Sr2CuGe2, (010) film, about 9 Å thick (on the ordered crystal's own axes), with Na for the outermost Sr | GGA-PBEsol | work function 3.25 eV
thorium nickel silicide ThNiSi in I4$_1$md, #109, (110) surface, 5.7 Å film | GGA-PBEsol | work function 3.60 eV
intermetallic La$_3$IrPt$_2$ in C2/m, #12, (100) surface, 6.9 Å film | HSE | work function 3.25 eV
intermetallic LaYAgCu, film with its surfaces parallel to the (110) planes, about 8 Å thick | MS1 | work function 3.03 eV
VIr2 in I41/amd, (101) surface, 11.2 Å film | vdW-DF2 | work function 5.00 eV
Ca3PdCu in P21/m, (010) surface, 8.3 Å film | HSE | work function 2.95 eV
intermetallic MgHfZn in P4/nmm, #129, (100) surface, 6.4 Å film | optB88-vdW | work function 3.74 eV
intermetallic TaPdZn$_2$ in P4/mmm, #123, (110) surface, 8.1 Å film | MS-PBEl | work function 4.40 eV
palladium germanide Pd$_3$Ge$_4$ in R$\bar{3}$m, #166, (11$\bar{2}$0) surface, 9.8 Å film | vdW-DF3-opt1 | work function 4.79 eV
TaSn$_3$S$_6$Se$_2$, neutral vacant Sn site (next to 6 S) in a sheet, 36-atom cell | GGA-PBEsol (remark: doubtful) | work function 6.05 eV
ruthenium boride RuB in P6$_3$/mmc, #194, (10$\bar{1}$0) surface, 9.8 Å film | GGA-PBEsol | work function 5.20 eV
intermetallic AgAuPdSn in F$\bar{4}$3m, #216, (110) surface, 18.4 Å film | HSE | work function 4.50 eV
La3Fe2B2N3 in I4/mmm, (100) surface, 3.6 Å film | PBEsol+SOC | work function 2.56 eV
intermetallic SrZn$_2$InGa in Imm2, #44, (100) surface, 8.7 Å film | HSE | work function 3.63 eV
intermetallic HfPd$_5$Cu$_2$ in I4/mmm, #139, (100) surface, 10.0 Å film | N12 | work function 4.21 eV
intermetallic NbW$_4$ in C2/m, #12, (110) surface, 12.7 Å film | SCAN+rVV10 | work function 4.57 eV
IrRhCoCu in P3m1, (11-20) surface, 5.3 Å film | optB88-vdW | work function 4.63 eV
intermetallic HfAgZn, film with its surfaces parallel to the (10$\bar{1}$0) planes, about 13 Å thick (on the ordered crystal's own axes), with Au for the outermost Ag | GGA-PBEsol | work function 4.26 eV
intermetallic Mg$_2$Ga in R32, #155, (10$\bar{1}$0) surface, 9.2 Å film | HSE12 | work function 3.45 eV
thorium iridium silicide ThIrSi$_3$ in I4mm, #107, (100) surface, 4.2 Å film | r2SCAN+D3(BJ)-ATM+SOC | work function 4.43 eV
KAg2 in P63/mmc, (10-10) surface, 9.9 Å film | LDA | work function 1.90 eV
intermetallic Pd$_3$In in P6$_3$/mmc, #194, (0001) surface, 15.9 Å film | r2SCAN+rVV10 | work function 4.87 eV
intermetallic PdAg$_3$ in Pmmn, #59, (100) surface, 11.6 Å film | TASK | work function 4.07 eV
titanium vanadium tungsten nitride TiV$_2$WN$_2$ in Imm2, #44, (010) surface, 4.2 Å film | v2-sregTM | work function 3.76 eV